DFT results

When the loss of one Cl atom from adsorbed Al(CH₂CHCH₂)Cl to the Al/Ir-terminated IrAl(110) surface, leaving Al(CH₂CHCH₂)* and Cl* is calculated with harmonic transition-state theory on r2SCAN+rVV10//rev-vdW-DF2 (remark: the same calculation in rev-vdW-DF2 missed its lab check on barriers), the lg(k_fwd/s⁻¹) at 200 °C is 2.6, the lg(k_fwd/s⁻¹) at 300 °C is 4.6, the lg(k_fwd/s⁻¹) at 400 °C is 6.0 and the log10 kb (s⁻¹ per site, unit coverages) at 300 °C is 11.8.
We ran r2SCAN+rVV10 on the 4-cation-layer unsupported (101) slab of anatase TiO₂ (space group I41/amd) (2×1 supercell, 5 H₂O adsorbed on each surface per 39 Å² cell) (remark: not checked against measurements; some molecules are loosely bound and turn easily; sensitive to the arrangement of H; the k-mesh can miss a band edge) and found that its ionization energy averaged over both surfaces is 6.95 eV, its mean of the top- and bottom-surface EAs is 4.26 eV and its calculated electronic band gap (counting any surface states) is 2.7 eV.
When an unsupported nanowire of diameter 1.33 nm with its axis along [0001], made of tungsten monocarbide in P6̄m2 (38-atom W₁₉C₁₉ repeat unit) is calculated with DFT (r2SCAN) (remark: not checked against measurements; partly reconstructed from the ideal cut; magnetic here, unlike the bulk, perhaps spuriously), the per-atom excess energy E_exc vs. bulk (0 K) is 0.743 eV per atom and the surface excess energy based on nominal area at 0 K is 3.80 J m⁻².
When an O atom (bonded to 2 Ga and 1 Zn; 3.58 Å from the defect) at an O vacancy (charge +2; the missing O was bonded to 1 Ga and 2 Zn; nearest metals Ga at 2.3 Å, Zn at 2.9 Å, Ga at 2.9 Å, Zn at 2.9 Å and Ga at 3.3 Å) in amorphous Ga-Zn oxide (Ga:Zn = 5:1) is calculated with LAK on r2SCAN geometries (remark: such values missed their lab check; a learned potential made the glass), the NQCC C_Q for ¹⁷O is 4.81 MHz.
We ran DFT (LDA) on wz-AlN with La on 16.7% of all cation sites, ordered into alternate cation layers along c (no external stress, supercell composition Al₄₀La₈N₄₈, one polar domain) (remark: the same calculation in r2SCAN+rVV10 missed its lab check) and found that its 33 component of the piezoelectric strain tensor d is 6.2 pm/V, its 31 component of the piezoelectric strain tensor d is -3.0 pm/V, its 15 component of the piezoelectric strain tensor d is -10.0 pm/V and its d33,f of a substrate-clamped film along the c axis is 4.19 pm/V.
When a single Mo atom adsorbed at a close-packed step of W(110) is calculated with r2SCAN+rVV10 (remark: this method missed its lab check on metal adatoms; the slab's magnetism may be an artefact), the adsorption energy at the base of the step, with respect to an isolated atom (negative means binding) is -5.792 eV.
We ran r2SCAN+rVV10 on cluster of 4 Ag atoms on freestanding single-layer MoS₂ with one S vacancy per 16 top-layer S sites (no reaction with the surface) (remark: this method missed its lab check; the flat form isn't level) and found that its energy of the heaped or upright form less the flat-lying form is -0.48 eV.
When N(O)–Ba(Hf) in m-hafnium dioxide (charge +2, at a 3-fold site of O, C1 symmetry, local vibrational mode: the highest of 2, mainly a stretch of O-N) is calculated with DFT (r2SCAN), the fraction of the mode's kinetic energy localized on the defect's N atom is 0.61, the normalized kinetic energy distribution (KED) weight in the mode for a neighboring O atom 1.34 Å away from the defect's N is 0.29 and the normalized kinetic energy distribution (KED) weight in the mode for a neighboring O atom 1.39 Å away from the defect's N is 0.09.
When an O atom (bonded to 2 In and 1 Ga at 1.88 to 2.12 Å) in non-crystalline In-Ga oxide of metal composition In:Ga = 3:1 (defect-free quenched configuration #3) is calculated with r2SCAN with semicore states (remark: such values missed their lab check; a learned potential made the glass), the NQCC C_Q for ¹⁷O is -3.93 MHz.
When Co(CO)₃(NO)* dissociation into Co(CO)₃* and NO* on the Al/Co-terminated CoAl(110) surface is calculated with harmonic transition-state theory on optB88-vdW//rev-vdW-DF2 (remark: the same calculation in rev-vdW-DF2 missed its lab check on barriers; the program warned about an electronic state; no saddle was found on the path), the lg(k_fwd/s⁻¹) at 200 °C is 11.6, the lg(k_fwd/s⁻¹) at 300 °C is 12.0, the lg(k_fwd/s⁻¹) at 400 °C is 12.3, the log10 kb (s⁻¹ per site, unit coverages) at 300 °C is 5.7 and the log10 of the reactive uptake coefficient per gas-surface collision at T = 300 °C is 0.0.
We ran HSE06 on r2SCAN geometries on the intrinsic stacking fault (ISF) on (111) in elemental silicon in Fd3̄m (free-hole density of 10×10²⁰ /cm³) (remark: not checked against measurements) and found that its fault energy per unit area is 40.0 mJ/m².
When the point defect Ti(Si) in zirconium disilicide in Cmcm (Si (4c), 1NN: Si, 2.60 Å) is calculated with RPBE (remark: it's magnetic in only some functionals), the Ti defect site moment along the supercell's total magnetic moment is 0.00 μ_B.
We ran r2SCAN on HSE06 geometries on the point defect Nᵢ in wurtzite aluminium nitride in P6₃mc (charge -2, spin 1/2, about Cs symmetry, nucleus: N with 3 Al at 1.77 to 1.92 Å, part of the defect, 2.08 Å from the atom with the most spin) (remark: this charge is never the stable one; in a test radical the isotropic part was over 25% off the all-electron value) and found that its ¹⁴N isotropic hyperfine coupling constant is 46.2 MHz and its ¹⁴N anisotropic hyperfine constant b (A∥ = a + 2b) is 19.3 MHz.
When As on N's site next to interstitial H in wurtzite GaN in P63mc (charge -1, Cs symmetry, local vibrational mode: the 3rd highest of 3) is calculated with DFT (r2SCAN), the harmonic frequency shift on replacing the defect's hydrogen with deuterium is -315.2 cm-1 and the harmonic frequency ratio r = ω(H)/ω(D) for deuterium substitution of the defect's hydrogen is 1.351.
When the reaction MoCl5 → MoCl5* (between the inhibitors) at a full inhibitor layer of aniline (bound by aniline + OH* → C6H6N* + H2O; 3.6 per nm²) on native cobalt oxide, modelled as wurtzite CoO(0001) with 5.7 bridging OH/nm² (1.40 nm² periodic slab, gas held at 10 Pa) is calculated with transition-state theory on optB88-vdW//r2SCAN+rVV10 (remark: not checked against measurements; from a constrained structure, not a true saddle; its electronic state is in doubt; the adsorbed precursor is ionized, so this holds only at about one per cell; the product can fall back, so it assumes a further step that takes 1 s; the top may be a constrained point on the way into the layer; this method nearly closes the oxide's gap; with estimated vibrations), the common logarithm of the net per-site reaction rate in s⁻¹ at 250 °C, competition from other reactions ignored is 4.1, the common logarithm of the net per-site reaction rate in s⁻¹ at 400 °C, competition from other reactions ignored is 4.1 and the common logarithm of the net per-site reaction rate in s⁻¹ at 550 °C, competition from other reactions ignored is 2.9.
We ran rev-vdW-DF2 on AlF adsorbed on Mo(110) (slab area 1.12 × 10⁻¹⁴ cm² per cell) (remark: lies above a mixture of thinner and denser layers in rev-vdW-DF2) and found that its work function Φ at 11.6 nm⁻² is 5.23 eV, its average net Bader charge on each adsorbate at 11.6 nm^-2 is 0.40 e, its work function Φ at 12.5 nm⁻² is 5.50 eV and its average net Bader charge on each adsorbate at 12.5 nm^-2 is 0.44 e.
When a freestanding Hf₀.₅Zr₀.₅O₂ membrane with (001) faces and 6 cation layers, derived from the tetragonal P42/nmc polymorph (indexing cell 3.6 × 3.6 × 5.2 Å, alternate-plane Hf/Zr order, substitution per face: 2 NH for O per 26 Å²) is calculated with one-shot HSE06 on r2SCAN+rVV10 orbitals and geometries (remark: this method missed its lab check; it may have no barrier to the lower form; sensitive to the arrangement of H; only metastable; the k-mesh can miss a band edge), the IP (bulk VBM, average of both sides) is 7.11 eV.
When the surface reaction CH₂N(CH₂)CHC(CH₂)O_ads → CH₂NCHC(CH₂)O_ads + CH₂_ads over Cu(111) is calculated with optB88-vdW//rev-vdW-DF2 (remark: the same calculation in rev-vdW-DF2 missed its lab check), the energy barrier for the surface reaction from the adsorbed initial state is 1.56 eV.
When wurtzite GaN with Zn on 4.17% of the cation sites and O on 4.17% of the anion sites (stress-free, one quasi-random Ga46Zn2N46O2 cell) is calculated with hybrid DFT (HSE06) (remark: not checked against measurements), the clamped static relative permittivity perpendicular to the c axis is 9.33 and the εzz (static, z ∥ c) at constant strain is 10.35.
We ran hybrid DFT (HSE06) on wurtzite AlN with Sc on 16.7% of the cation sites, with the dopants filling whole columns along c (stress-free, Al40Sc8N48 cell) and found that its √(C33^D/ρ) is 10.06 km s⁻¹.
When the reaction NH3(g) → NH2* + H* (dissociative adsorption; NH2 goes to the Si atom and H to the Ge atom) at the two atoms of one dimer (bare Si and bare Ge) on Si(001)-(2×1):H surface, apart from the reacting sites (slab model with a 2.36 nm² lateral cell) is calculated with transition-state theory on RPBE//r2SCAN+rVV10 (remark: r2SCAN+rVV10 missed its lab check on barriers), the log10 of the gas-surface reaction rate in s⁻¹ per free site at a reactant gas pressure of 1 Torr and 600 °C is 2.0, the log10 of the gas-surface reaction rate in s⁻¹ per free site at a reactant gas pressure of 1 Torr and 800 °C is 2.2, the log10 of the gas-surface reaction rate in s⁻¹ per free site at a reactant gas pressure of 1 Torr and 1000 °C is 2.3, the log10 k_ads→TS (k in s⁻¹) at 400 °C is 6.4, the log10 k_ads→TS (k in s⁻¹) at 600 °C is 7.9 and the log10 k_ads→TS (k in s⁻¹) at 800 °C is 8.8.
We ran ωB97M-V//ωB97X-D3(BJ) on the gas-phase dissociation Ge(tBu)Cl3⁺ → Ge(tBu)Cl2⁺ + Cl (remark: not checked against measurements) and found that its E_diss at 0 K is 1.92 eV.
We ran hybrid DFT (HSE06) on a single O vacancy in the near-interface region of an amorphous SiO₂/(2̄01)-oriented β-Ga₂O₃ structure (at a depth of 1.4 Å in amorphous SiO₂ from interface 1, 2-fold coordinated by Si) (remark: one site in one model; this method missed its lab check) and found that its A_iso(29Si) of the atom with the highest spin population, q = +1 is -1233.1 MHz.
We ran ωB97M-V//ωB97X-D3(BJ) on the reactant complex of the gas-phase oxidative addition Ru(tmm)(CO)2 + SiH2Cl2 → Ru(SiH2Cl)(tmm)Cl(CO)2 (singlet; tmm: trimethylenemethane) (remark: not checked against measurements) and found that its enthalpy relative to the separated reactants at 298 K is -132.0 kJ/mol.
When dissociation of adsorbed CH₃CH₂CH₂ into CH₃CHCH₂* and H* on Al-terminated RuAl(100) is calculated with rev-vdW-DF2, the C–H distance in the transition state, breaking bond is 2.02 Å, the ν‡ (magnitude of the imaginary frequency, fixed slab) is 243 cm-1, the Bader charge on the adsorbate in the transition state (net) is -0.88 e and the change in forward activation energy on including zero-point energy is -0.14 eV.
When MnP-type platinum monogermanide in Pnma (after r2SCAN structural relaxation, unit cell with b < a < c) is calculated with r2SCAN with spin–orbit coupling, the Sharvin conductance per unit area through the (111) plane is 0.400 ×10¹⁵ S/m².
When an O atom (bonded to 3 Ga; 2.84 Å from the defect) at interstitial H (charge +1; as a hydroxyl; nearest metals Ga at 2.4 Å, Ga at 2.5 Å, Ga at 2.6 Å, Ga at 2.6 Å and In at 2.7 Å) in amorphous In-Ga-Zn-O (In:Ga:Zn = 1:4:1) is calculated with DFT (r2SCAN) (remark: such values missed their lab check; a learned potential made the glass), the NQCC C_Q for ¹⁷O is 4.51 MHz and the EFG asymmetry parameter η is 0.61.
We ran scalar-relativistic r2SCAN on an isolated pair of neutral Li and Tl atoms (lowest electronic state found, relative to the separate atoms) (remark: not checked against measurements) and found that its interatomic potential at 0.4 Å is 780.5 eV, its interatomic potential at 0.45 Å is 564.0 eV, its interatomic potential at 0.5 Å is 417.4 eV and its interatomic potential at 0.6 Å is 243.3 eV.
We ran r2SCAN with HSE06 band edges on the point defect Ga(Cu) in cuprite dicopper oxide (using elemental reference phases for the atomic chemical potentials) (remark: not checked against measurements) and found that its ΔHf (EF = E_VBM + Eg/2) is 0.16 eV and its ground-state defect charge for EF − EV = Eg/2 is 0.00 e.
We ran r2SCAN+rVV10 on the reaction Ru(EtCp)2 → C14H17Ru* + H* (by C-H scission; Ru(EtCp)2 = bis(ethylcyclopentadienyl)ruthenium) at a full inhibitor layer of bis(dimethylamino)dimethylsilane (bound by SiMe2(NMe2)2 → SiC6H17N2* + ½ H2; 1.9 per nm²) on clean (0001) facet of Ru (1.57 nm² of surface per supercell) (remark: an unconfirmed saddle; the inhibitors move aside, over an unknown barrier) and found that its net Bader charge of the reacting C atom at the TS is -0.15 e and its net Bader charge of the reacting H atom at the TS is -0.04 e.
We ran r2SCAN + a wind-force scattering model on the Mg solute–vacancy exchange jump into a neighboring Rh site of metallic rhodium in Fm3̄m (jump vector (0, 0.5, 0.5) in fractional coordinates, jump length 2.69 Å) (remark: this method missed its lab check; its sign is often wrong in transition metals) and found that its electron-wind coefficient K = Z*_wind ρ for current along the jump (negative for a push along the electron flow) is 26 micro-ohm cm.
When the point defect Pt(In) in zincblende indium(III) phosphide in F4̄3m is calculated with r2SCAN+rVV10 (remark: the spin is unsure), the no. of unpaired e⁻ (charge +1) is 0.0, the no. of unpaired e⁻ (charge 0) is 1, the no. of unpaired e⁻ (charge -2) is 1, the on-site magnetic moment of Pt in the 0 charge state, integrated over the PAW sphere is 0.30 μ_B and the on-site magnetic moment of Pt in the -2 charge state, integrated over the PAW sphere is 0.32 μ_B.